DFT results

Formula  Space group  Functional  Result
Cs3VO3S  P21/m, #11  r2SCAN+SOC  valence spin splitting 0.00 meV; valence spin splitting coefficient α 0.00 eV Å; conduction spin splitting 0.00 meV; conduction spin splitting coefficient α 0.00 eV Å
AsP2O7  P1, #1  r2SCAN+SOC  valence spin splitting 0.00 meV; conduction spin splitting 0.00 meV
Sr2P3  P21/c  r2SCAN+SOC  valence spin splitting 0.00 meV; valence spin splitting coefficient α 0.00 eV Å; conduction spin splitting 0.00 meV; conduction spin splitting coefficient α 0.00 eV Å
Pb3(AsO4)Br3  R3m, #160  r2SCAN+SOC  valence spin splitting 57 meV; conduction spin splitting 110 meV
SrPbF6  Fm-3m  r2SCAN+SOC  valence spin splitting 0.00 meV; valence spin splitting coefficient α 0.00 eV Å; conduction spin splitting 0.00 meV; conduction spin splitting coefficient α 0.00 eV Å
Rb3Tl3MgBr8  R-3m, #166  r2SCAN+SOC  valence spin splitting 0.00 meV; valence spin splitting coefficient α 0.00 eV Å; conduction spin splitting 0.00 meV; conduction spin splitting coefficient α 0.00 eV Å
Cs2SrH2Cl2  I4/mmm, #139  r2SCAN+SOC  valence spin splitting 0.00 meV; valence spin splitting coefficient α 0.00 eV Å; conduction spin splitting 0.00 meV; conduction spin splitting coefficient α 0.00 eV Å
AgP4N7  Pmn21, #31  r2SCAN+SOC  valence spin splitting 0.00 meV; conduction spin splitting 0.00 meV